DFT results

Within DD-r2SCAN, Pb on Si's site in alpha-quartz SiO2 (P3221) (net spin 0 μB at charge 0 and 1 μB at charge -1) (remark: one vibration describes it poorly; such values missed their lab check) is found to have a Huang Rhys factor (charge 0, from the geometry of charge -1) of 88, an effective phonon energy (charge 0, along the 0/-1 configuration coordinate) of 17 meV, a Huang Rhys factor (charge -1, from the geometry of charge 0) of 58, an effective phonon energy (charge -1, along the 0/-1 configuration coordinate) of 21 meV, an emission width at 0 K (electron capture at charge 0) of 0.51 eV and an emission width at 0 K (hole capture at charge -1) of 0.61 eV.
An arsenic-on-hafnium substitution in m-hafnium oxide (spin state with total moment 0 μB for defect charge -3 and 1 μB for defect charge -4) was studied in HISS (remark: one charge is never the lowest (negative U); the same atoms are lower as another defect; a lower electronic state was found; it has rearranged away from the named sites; one vibration describes it poorly; from an extrapolated curve; such values missed their lab check), where its Huang Rhys factor (charge -4, from the geometry of charge -3) equals 130.
Within DD-r2SCAN, a nitrogen-on-silicon antisite defect in beta-silicon nitride (P63/m) (net magnetization 0 μB (q = -3), 1 μB (q = -4), metastable geometry for q = -3) (remark: a lower electronic state was found; one charge is never the lowest (negative U); the same atoms are lower as another defect; an unsure charge correction; one vibration describes it poorly; from an extrapolated curve; such values missed their lab check) is found to have a Huang Rhys factor (charge -4, from the geometry of charge -3) of 70.
P on O's site in alpha-Al2O3 (R-3c) (net spin 0 μB at charge +1 and 1 μB at charge 0) was studied in DD-r2SCAN (remark: a lower electronic state was found; one vibration describes it poorly; such values missed their lab check), where its Huang Rhys factor (charge +1, from the geometry of charge 0) equals 30, its effective phonon energy (charge +1, along the +1/0 configuration coordinate) equals 64 meV, its Huang Rhys factor (charge 0, from the geometry of charge +1) equals 67, its effective phonon energy (charge 0, along the +1/0 configuration coordinate) equals 48 meV, its emission width at 0 K (electron capture at charge +1) equals 0.84 eV and its emission width at 0 K (hole capture at charge 0) equals 0.56 eV.